Simulation summary

Calculations on Be4Si2O9H2 in Cmc21, #36 with r²SCAN yield a nearest neighbours (H–O) of 0.97 Å, a nearest neighbours (Si–O) of 1.61 Å and a nearest neighbours (Be–O) of 1.62 Å.